Calculations on AsH3 (P213) with r2SCAN+D4 yield a lattice energy of 20.9 kJ/mol. With r2SCAN+D4, we obtain for Si2AsH7 (Cmc21, no. 36) a lattice energy of 45.3 kJ/mol.